Relaxed structures from a DFT study of the reaction SiCl4 → SiCl3* + Cl* (dissociative adsorption) on bare W(110)

They can include metastable forms and reference structures, such as a clean host or a free molecule. Learned potentials proposed many of the starting structures, and made any amorphous part.

A slab (Cl4SiW64), relaxed in r2SCAN+rVV10 with the first 32 atoms held:
69
Lattice="10.9511 0 0 -3.6504 10.3248 0 0 0 25" pbc="T T F"
W 0.913 1.291 6
W 3.65 1.291 6
W 6.388 1.291 6
W 9.126 1.291 6
W 0 3.872 6
W 2.738 3.872 6
W 5.475 3.872 6
W 8.213 3.872 6
W -0.913 6.453 6
W 1.825 6.453 6
W 4.563 6.453 6
W 7.301 6.453 6
W -1.825 9.034 6
W 0.913 9.034 6
W 3.65 9.034 6
W 6.388 9.034 6
W 0 0 8.235
W 2.738 0 8.235
W 5.476 0 8.235
W 8.213 0 8.235
W -0.913 2.581 8.235
W 1.825 2.581 8.235
W 4.563 2.581 8.235
W 7.301 2.581 8.235
W -1.825 5.162 8.235
W 0.913 5.162 8.235
W 3.65 5.162 8.235
W 6.388 5.162 8.235
W -2.738 7.744 8.235
W 0 7.744 8.235
W 2.738 7.744 8.235
W 5.475 7.744 8.235
W 0.912 1.292 10.48
W 3.652 1.291 10.479
W 6.384 1.295 10.476
W 9.127 1.29 10.474
W -0.001 3.871 10.47
W 2.744 3.87 10.484
W 5.469 3.876 10.49
W 8.209 3.875 10.477
W 4.567 6.447 10.484
W -0.912 6.454 10.474
W 1.828 6.451 10.473
W 7.301 6.451 10.48
W -1.825 9.034 10.483
W 0.913 9.034 10.474
W 3.651 9.035 10.469
W 6.386 9.034 10.48
W -0.001 0.001 12.649
W 8.213 0.002 12.642
W 1.806 2.571 12.624
W 7.322 2.566 12.611
W 10.037 2.581 12.643
W -1.811 5.168 12.626
W 0.895 5.159 12.624
W 0.004 7.741 12.643
W -2.731 7.752 12.639
W 2.736 7.761 12.624
W 5.478 7.766 12.624
W -0.917 10.316 12.639
W 1.825 10.309 12.626
W 4.561 2.567 12.689
W 3.634 5.174 12.673
W 6.402 5.17 12.689
Cl 4.669 2.379 15.461
Cl 6.611 5.126 15.46
Cl 3.305 5.403 15.48
Si 4.876 4.293 16.154
Cl 4.91 4.269 18.171

A slab (Cl4SiW64), relaxed in r2SCAN+rVV10 with the first 32 atoms held:
69
Lattice="10.9511 0 0 -3.6504 10.3248 0 0 0 25" pbc="T T F"
W 0.913 1.291 6
W 3.65 1.291 6
W 6.388 1.291 6
W 9.126 1.291 6
W 0 3.872 6
W 2.738 3.872 6
W 5.475 3.872 6
W 8.213 3.872 6
W -0.913 6.453 6
W 1.825 6.453 6
W 4.563 6.453 6
W 7.301 6.453 6
W -1.825 9.034 6
W 0.913 9.034 6
W 3.65 9.034 6
W 6.388 9.034 6
W 0 0 8.235
W 2.738 0 8.235
W 5.476 0 8.235
W 8.213 0 8.235
W -0.913 2.581 8.235
W 1.825 2.581 8.235
W 4.563 2.581 8.235
W 7.301 2.581 8.235
W -1.825 5.162 8.235
W 0.913 5.162 8.235
W 3.65 5.162 8.235
W 6.388 5.162 8.235
W -2.738 7.744 8.235
W 0 7.744 8.235
W 2.738 7.744 8.235
W 5.475 7.744 8.235
W 0.92 1.289 10.484
W 3.643 1.295 10.49
W 6.383 1.293 10.476
W 9.125 1.29 10.47
W 0.003 3.87 10.473
W 2.742 3.866 10.484
W 5.476 3.87 10.479
W 8.214 3.872 10.474
W -0.913 6.452 10.474
W 1.825 6.454 10.47
W 4.561 6.453 10.48
W 7.301 6.453 10.484
W -1.824 9.034 10.479
W 0.908 9.038 10.476
W 3.652 9.033 10.474
W 6.387 9.036 10.48
W 8.211 0 12.643
W 7.315 2.587 12.626
W 10.021 2.577 12.624
W -1.821 5.16 12.644
W 0.91 5.18 12.624
W 3.654 5.185 12.624
W 6.395 5.17 12.639
W -0.001 7.728 12.626
W 2.737 7.745 12.643
W 8.208 7.734 12.639
W 1.847 10.31 12.611
W 7.281 10.314 12.624
W 1.81 2.592 12.672
W 4.576 2.588 12.689
W 5.474 7.745 12.65
W -0.915 10.31 12.689
Cl 4.786 2.548 15.46
Cl 1.482 2.827 15.47
Cl -0.805 10.128 15.46
Si 3.05 1.717 16.151
Cl 3.077 1.699 18.168

A slab (Cl4SiW64), relaxed in r2SCAN+rVV10 with the first 32 atoms held:
69
Lattice="10.9511 0 0 -3.6504 10.3248 0 0 0 25" pbc="T T F"
W 0.913 1.291 6
W 3.65 1.291 6
W 6.388 1.291 6
W 9.126 1.291 6
W 0 3.872 6
W 2.738 3.872 6
W 5.475 3.872 6
W 8.213 3.872 6
W -0.913 6.453 6
W 1.825 6.453 6
W 4.563 6.453 6
W 7.301 6.453 6
W -1.825 9.034 6
W 0.913 9.034 6
W 3.65 9.034 6
W 6.388 9.034 6
W 0 0 8.235
W 2.738 0 8.235
W 5.476 0 8.235
W 8.213 0 8.235
W -0.913 2.581 8.235
W 1.825 2.581 8.235
W 4.563 2.581 8.235
W 7.301 2.581 8.235
W -1.825 5.162 8.235
W 0.913 5.162 8.235
W 3.65 5.162 8.235
W 6.388 5.162 8.235
W -2.738 7.744 8.235
W 0 7.744 8.235
W 2.738 7.744 8.235
W 5.475 7.744 8.235
W 0.917 1.288 10.477
W 3.657 1.286 10.491
W 6.381 1.293 10.484
W 9.127 1.291 10.47
W -0.001 3.873 10.474
W 2.742 3.868 10.477
W 5.474 3.871 10.479
W 8.214 3.87 10.481
W -0.911 6.453 10.48
W 1.825 6.452 10.47
W 4.563 6.454 10.475
W 7.301 6.453 10.483
W -1.825 9.036 10.48
W 0.909 9.04 10.484
W 3.648 9.036 10.473
W 6.387 9.034 10.474
W 8.231 0.004 12.625
W -0.91 2.582 12.643
W 1.804 2.596 12.611
W 7.321 2.592 12.624
W -1.824 5.162 12.65
W 0.913 5.161 12.643
W 3.651 5.178 12.625
W 6.394 5.172 12.639
W -0.004 7.722 12.624
W 2.74 7.726 12.624
W 5.471 7.747 12.643
W 8.206 7.736 12.64
W 7.286 10.32 12.626
W 4.565 2.595 12.688
W -0.926 10.318 12.688
W 1.841 10.314 12.673
Cl 2.513 0.036 15.462
Cl 4.462 2.778 15.46
Cl 2.166 10.076 15.469
Si 4.251 0.865 16.151
Cl 4.227 0.884 18.168

A slab (Cl4SiW64), relaxed in r2SCAN+rVV10 with the first 32 atoms held:
69
Lattice="10.9511 0 0 -3.6504 10.3248 0 0 0 25" pbc="T T F"
W 0.913 1.291 6
W 3.65 1.291 6
W 6.388 1.291 6
W 9.126 1.291 6
W 0 3.872 6
W 2.738 3.872 6
W 5.476 3.872 6
W 8.213 3.872 6
W -0.913 6.453 6
W 1.825 6.453 6
W 4.563 6.453 6
W 7.301 6.453 6
W -1.825 9.034 6
W 0.913 9.034 6
W 3.65 9.034 6
W 6.388 9.034 6
W 0 0 8.235
W 2.738 0 8.235
W 5.476 0 8.235
W 8.213 0 8.235
W -0.913 2.581 8.235
W 1.825 2.581 8.235
W 4.563 2.581 8.235
W 7.301 2.581 8.235
W -1.825 5.162 8.235
W 0.913 5.162 8.235
W 3.65 5.162 8.235
W 6.388 5.162 8.235
W -2.738 7.744 8.235
W 0 7.744 8.235
W 2.738 7.744 8.235
W 5.476 7.744 8.235
W 0.92 1.288 10.484
W 3.644 1.295 10.49
W 6.383 1.293 10.476
W 9.125 1.29 10.47
W 0.003 3.87 10.473
W 2.742 3.866 10.484
W 5.475 3.87 10.479
W 8.214 3.872 10.474
W -0.912 6.452 10.474
W 1.825 6.454 10.47
W 4.561 6.453 10.48
W 7.301 6.453 10.483
W -1.824 9.035 10.479
W 0.909 9.038 10.476
W 3.652 9.033 10.474
W 6.388 9.036 10.48
W 8.211 0.001 12.642
W 7.315 2.587 12.625
W 10.022 2.577 12.624
W -1.82 5.159 12.643
W 0.911 5.18 12.624
W 3.653 5.185 12.624
W 6.396 5.17 12.639
W -0.001 7.728 12.625
W 2.737 7.746 12.642
W 5.475 7.744 12.649
W 8.208 7.734 12.639
W 1.846 10.31 12.611
W 7.281 10.314 12.624
W 1.81 2.592 12.672
W 4.576 2.588 12.689
W -0.914 10.311 12.688
Cl 4.785 2.544 15.462
Cl 1.481 2.823 15.481
Cl -0.808 10.123 15.461
Si 3.05 1.711 16.155
Cl 3.084 1.687 18.172

A slab (Cl4SiW64), relaxed in r2SCAN+rVV10 with the first 32 atoms held:
69
Lattice="10.9511 0 0 -3.6504 10.3248 0 0 0 25" pbc="T T F"
W 0.913 1.291 6
W 3.65 1.291 6
W 6.388 1.291 6
W 9.126 1.291 6
W 0 3.872 6
W 2.738 3.872 6
W 5.475 3.872 6
W 8.213 3.872 6
W -0.913 6.453 6
W 1.825 6.453 6
W 4.563 6.453 6
W 7.301 6.453 6
W -1.825 9.034 6
W 0.913 9.034 6
W 3.65 9.034 6
W 6.388 9.034 6
W 0 0 8.235
W 2.738 0 8.235
W 5.476 0 8.235
W 8.213 0 8.235
W -0.913 2.581 8.235
W 1.825 2.581 8.235
W 4.563 2.581 8.235
W 7.301 2.581 8.235
W -1.825 5.162 8.235
W 0.913 5.162 8.235
W 3.65 5.162 8.235
W 6.388 5.162 8.235
W -2.738 7.744 8.235
W 0 7.744 8.235
W 2.738 7.744 8.235
W 5.475 7.744 8.235
W 0.923 1.283 10.482
W 3.632 1.287 10.476
W 6.381 1.284 10.476
W 9.121 1.291 10.474
W 0.008 3.869 10.48
W 2.748 3.87 10.474
W 5.5 3.889 10.453
W 8.217 3.871 10.489
W -0.901 6.453 10.466
W 1.827 6.452 10.469
W 4.561 6.454 10.477
W 7.309 6.452 10.49
W -1.83 9.028 10.475
W 0.905 9.04 10.483
W 3.646 9.034 10.477
W 6.383 9.032 10.472
W 5.506 0.001 12.642
W 8.215 0.004 12.642
W -0.887 2.541 12.619
W 4.562 2.575 12.641
W 0.902 5.166 12.622
W 3.652 5.171 12.63
W 0.003 7.72 12.617
W 2.743 7.749 12.638
W 5.48 7.742 12.643
W 8.206 7.742 12.621
W 7.287 10.308 12.624
W 1.814 2.596 12.719
W 7.325 2.55 12.679
W -1.8 5.146 12.674
W 6.34 5.195 12.652
W -0.918 10.301 12.708
Cl 7.625 4.278 14.565
Si 3.761 2.1 14.878
Cl -0.461 10.307 15.234
Cl 1.691 2.823 15.3
Cl 4.647 2.546 16.698

A slab (Cl4SiW64), relaxed in r2SCAN+rVV10 with the first 32 atoms held:
69
Lattice="10.9511 0 0 -3.6504 10.3248 0 0 0 25" pbc="T T F"
W 0.913 1.291 6
W 3.65 1.291 6
W 6.388 1.291 6
W 9.126 1.291 6
W 0 3.872 6
W 2.738 3.872 6
W 5.475 3.872 6
W 8.213 3.872 6
W -0.913 6.453 6
W 1.825 6.453 6
W 4.563 6.453 6
W 7.301 6.453 6
W -1.825 9.034 6
W 0.913 9.034 6
W 3.65 9.034 6
W 6.388 9.034 6
W 0 0 8.235
W 2.738 0 8.235
W 5.476 0 8.235
W 8.213 0 8.235
W -0.913 2.581 8.235
W 1.825 2.581 8.235
W 4.563 2.581 8.235
W 7.301 2.581 8.235
W -1.825 5.162 8.235
W 0.913 5.162 8.235
W 3.65 5.162 8.235
W 6.388 5.162 8.235
W -2.738 7.744 8.235
W 0 7.744 8.235
W 2.738 7.744 8.235
W 5.475 7.744 8.235
W 0.912 1.29 10.485
W 3.643 1.273 10.477
W 6.375 1.296 10.485
W 9.116 1.292 10.484
W 0.009 3.868 10.477
W 2.747 3.877 10.472
W 5.493 3.882 10.466
W 8.219 3.873 10.473
W -0.91 6.454 10.475
W 1.829 6.451 10.476
W 4.561 6.456 10.47
W 7.301 6.459 10.479
W -1.837 9.034 10.485
W 0.91 9.032 10.473
W 3.637 9.044 10.482
W 6.374 9.033 10.464
W 8.234 0.003 12.615
W 4.563 2.597 12.65
W 10.019 2.628 12.622
W 0.913 5.147 12.643
W -1.813 5.18 12.629
W 3.643 5.156 12.646
W 6.373 5.189 12.616
W -0.014 7.73 12.63
W 2.733 7.717 12.622
W 8.211 7.734 12.631
W 5.472 7.752 12.631
W -0.885 10.274 12.634
W 10.923 0.009 12.673
W 1.812 2.611 12.68
W 7.328 2.602 12.716
W 1.813 10.299 12.731
Cl 1.494 0.871 14.563
Si 5.293 2.073 14.913
Cl 7.362 2.645 15.332
Cl 1.937 10.251 15.313
Cl 4.36 2.627 16.676

A slab (Cl4SiW64), relaxed in r2SCAN+rVV10 with the first 32 atoms held:
69
Lattice="10.9511 0 0 -3.6504 10.3248 0 0 0 25" pbc="T T F"
W 0.913 1.291 6
W 3.65 1.291 6
W 6.388 1.291 6
W 9.126 1.291 6
W 0 3.872 6
W 2.738 3.872 6
W 5.475 3.872 6
W 8.213 3.872 6
W -0.913 6.453 6
W 1.825 6.453 6
W 4.563 6.453 6
W 7.301 6.453 6
W -1.825 9.034 6
W 0.913 9.034 6
W 3.65 9.034 6
W 6.388 9.034 6
W 0 0 8.235
W 2.738 0 8.235
W 5.476 0 8.235
W 8.213 0 8.235
W -0.913 2.581 8.235
W 1.825 2.581 8.235
W 4.563 2.581 8.235
W 7.301 2.581 8.235
W -1.825 5.162 8.235
W 0.913 5.162 8.235
W 3.65 5.162 8.235
W 6.388 5.162 8.235
W -2.738 7.744 8.235
W 0 7.744 8.235
W 2.738 7.744 8.235
W 5.475 7.744 8.235
W 0.907 1.293 10.485
W 3.634 1.273 10.459
W 6.388 1.289 10.494
W 9.108 1.303 10.483
W 0.016 3.876 10.455
W 2.75 3.861 10.5
W 5.49 3.861 10.478
W 8.215 3.873 10.494
W 1.843 6.44 10.472
W 4.577 6.445 10.5
W -0.903 6.457 10.474
W 7.312 6.474 10.459
W -1.814 9.027 10.453
W 0.912 9.024 10.474
W 3.652 9.018 10.455
W 6.383 9.039 10.485
W -1.753 5.144 12.614
W 0.948 5.145 12.633
W -2.696 7.733 12.647
W 0.007 7.738 12.634
W 2.766 7.715 12.634
W -3.616 10.3 12.59
W -0.888 10.289 12.647
W 1.867 10.261 12.614
W 4.535 2.494 12.702
W -0.91 2.587 12.676
W 1.742 2.602 12.67
W 3.675 5.144 12.692
W 6.459 5.217 12.701
W 5.429 7.815 12.67
W 4.558 10.32 12.677
W 7.235 2.627 12.769
Si 5.576 3.8 14.468
Cl 2.947 1.602 14.574
Cl 8.646 1.629 14.584
Cl 6.78 7.01 14.57
Cl 5.465 3.883 16.516

A slab (Cl4SiW64), relaxed in r2SCAN+rVV10 with the first 32 atoms held:
69
Lattice="10.9511 0 0 -3.6504 10.3248 0 0 0 25" pbc="T T F"
W 0.913 1.291 6
W 3.65 1.291 6
W 6.388 1.291 6
W 9.126 1.291 6
W 0 3.872 6
W 2.738 3.872 6
W 5.476 3.872 6
W 8.213 3.872 6
W -0.913 6.453 6
W 1.825 6.453 6
W 4.563 6.453 6
W 7.301 6.453 6
W -1.825 9.034 6
W 0.913 9.034 6
W 3.65 9.034 6
W 6.388 9.034 6
W 0 0 8.235
W 2.738 0 8.235
W 5.476 0 8.235
W 8.213 0 8.235
W -0.913 2.581 8.235
W 1.825 2.581 8.235
W 4.563 2.581 8.235
W 7.301 2.581 8.235
W -1.825 5.162 8.235
W 0.913 5.162 8.235
W 3.65 5.162 8.235
W 6.388 5.162 8.235
W -2.738 7.744 8.235
W 0 7.744 8.235
W 2.738 7.744 8.235
W 5.476 7.744 8.235
W 2.72 3.846 10.434
W 0.911 1.289 10.474
W 3.66 1.28 10.485
W 6.384 1.294 10.486
W 9.122 1.299 10.476
W -0.007 3.874 10.474
W 5.476 3.871 10.492
W 8.21 3.885 10.477
W 1.83 6.447 10.484
W -0.907 6.454 10.476
W 4.577 6.46 10.472
W 7.295 6.46 10.486
W -1.821 9.032 10.481
W 0.925 9.015 10.478
W 3.646 9.028 10.488
W 6.397 9.041 10.469
W 0.013 0.011 12.637
W 8.267 0.009 12.604
W 1.821 2.573 12.616
W 10.027 2.585 12.642
W 3.62 5.125 12.608
W -1.808 5.168 12.627
W 0.904 5.161 12.645
W -2.726 7.753 12.63
W 0.024 7.757 12.638
W -0.919 10.322 12.634
W 4.506 2.599 12.668
W 7.326 2.576 12.663
W 6.412 5.18 12.721
W 2.74 7.789 12.707
W 5.5 7.754 12.666
W 1.847 10.311 12.678
Cl 5.816 1.712 14.571
Si 4.268 5.494 14.885
Cl 4.287 7.816 14.974
Cl 6.381 5.215 15.356
Cl 3.43 5.081 16.725
